We ran r2SCAN+rVV10 on Cs2PoI6 in Fm-3m and found that its magnetic moment per atom is 0.00 μB per atom.

We ran PBE on lithium ditungstate (Li<sub>2</sub>W<sub>2</sub>O<sub>7</sub>) in C2/m, #12 and found that its magnetic moment per atom is 0.00 μB per atom.

We ran r2SCAN+D3 on CuTe2I in P21/c and found that its magnetic moment per atom is 0.00 μB per atom.

When Na2PtH6 in Fm-3m is calculated with PBE, the magnetic moment per atom is 0.00 μB per atom.

When Ag<sub>2</sub>BaP<sub>4</sub> in I4/mmm, #139 is calculated with r²SCAN, the magnetic moment per atom is 0.00 μB per atom.

We ran r²SCAN on MoTeO6 in R-3 and found that its magnetic moment per atom is 0.00 μB per atom.

We ran r²SCAN on Ti3MoSi8 in C222 and found that its magnetic moment per atom is 0.00 μB per atom.

When Ca5Al2As2S5 in P3m1 is calculated with r²SCAN, the magnetic moment per atom is 0.00 μB per atom.

We ran r²SCAN on TlCoO3 in Pnma and found that its magnetic moment per atom is 0.00 μB per atom.

We ran PBE on MoNbN<sub>2</sub> in P6<sub>3</sub>/mmc, #194 and found that its magnetic moment per atom is 0.00 μB per atom.

We ran vdW-DF-cx on mercury difluoride (HgF<sub>2</sub>) in P4/nmm, #129 and found that its magnetic moment per atom is 0.00 μB per atom.

We ran r2SCAN+D3 on 1T-hafnium(IV) selenide and found that its magnetic moment per atom is 0.00 μB per atom.

We ran r2SCAN+rVV10 on ZrSe<sub>2</sub>S in P2<sub>1</sub>/m, #11 and found that its magnetic moment per atom is 0.00 μB per atom.

When RuOF3 in P42/mnm is calculated with r2SCAN+rVV10, the magnetic moment per atom is 0.00 μB per atom.

When lithium orthoplumbate (Li<sub>4</sub>PbO<sub>4</sub>) in P-43m, #215 is calculated with HSE06, the magnetic moment per atom is 0.00 μB per atom.

We ran r²SCAN on HfEuSbO<sub>6</sub> in P312, #149 (remark: the magnetic order is undecided) and found that its magnetic moment per atom is 0.67 μB per atom.

We ran PBE on lead(II) metasilicate (PbSiO<sub>3</sub>) in P2<sub>1</sub>2<sub>1</sub>2<sub>1</sub>, #19 and found that its magnetic moment per atom is 0.00 μB per atom.

When CuNa<sub>2</sub>F<sub>4</sub> in I4/mmm, #139 is calculated with r²SCAN, the magnetic moment per atom is 0.00 μB per atom.

When RuPb<sub>2</sub>I<sub>6</sub> in P2<sub>1</sub>/c, #14 is calculated with r2SCAN+rVV10, the magnetic moment per atom is 0.00 μB per atom.

When Rb2SnBr6 in C2/m is calculated with vdW-DF3-opt2, the magnetic moment per atom is 0.00 μB per atom.

We ran r²SCAN on Bi<sub>4</sub>Zn<sub>2</sub>Y<sub>3</sub>Na in P6<sub>3</sub>/mmc, #194 and found that its magnetic moment per atom is 0.00 μB per atom.

When RbMn2TcN4 in I-42m is calculated with PBE0, the magnetic moment per atom is 0.00 μB per atom.

We ran r2SCAN+U on MnO2 in C2/m and found that its magnetic moment per atom is 0.43 μB per atom.

When calcium diazide (Ca(N<sub>3</sub>)<sub>2</sub>) in Fddd, #70 is calculated with r2SCAN+rVV10, the magnetic moment per atom is 0.00 μB per atom.